Calculated properties

Q: What does HSE06+BSE give for SO3 (space group No. 14)?
A: The lowest direct exciton binding energy is 2.233 eV, the energy of the first bright exciton is 5.808 eV, the strong-absorption edge at α = 10 × 10⁴ cm⁻¹ is 5.663 eV, the optical reflectivity at a wavelength of 589 nm is 6.724 % and the refractive index n (λ = 589 nm) is 1.700.

Task: estimate the HSE06+BSE result for C4H8N10O8 (space group P-1).
Answer: lowest direct exciton binding energy 2.168 eV and energy of the first bright exciton 2.202 eV

Q: What does G0W0+BSE give for CIN (space group Pmmn)?
A: The lowest direct exciton binding energy is 1.896 eV and the refractive index n at 589 nm with electron-hole interaction is 1.760.

Q: What does G0W0+BSE give for BaSrScBiO6 (space group No. 146)?
A: The lowest direct exciton binding energy is 0.605 eV and the refractive index n at 589 nm with electron-hole interaction is 2.155.

Task: estimate the HSE06+BSE result for KTaO3 (space group Pnma) (at 3 GPa).
Answer: lowest direct exciton binding energy 0.802 eV and refractive index n at 589 nm with electron-hole interaction 2.071
Experiment gives KTaO3 (phase not stated) at ambient pressure a refractive index of 2.24 (paraelectric cubic phase).

Q: What does HSE06+BSE give for CaTiGe2O7 (space group C2)?
A: The lowest direct exciton binding energy is 1.179 eV, the energy of the first bright exciton is 3.950 eV and the refractive index n at 589 nm with electron-hole interaction is 2.100.

Task: estimate the HSE06+BSE result for CH4N2S (space group No. 18).
Answer: lowest direct exciton binding energy 2.048 eV, energy of the first bright exciton 3.819 eV and refractive index n at 589 nm with electron-hole interaction 1.966

Task: estimate the G0W0+BSE result for CdPbF6 (space group R-3) (at 6 GPa).
Answer: lowest direct exciton binding energy 1.136 eV and refractive index n at 589 nm with electron-hole interaction 1.661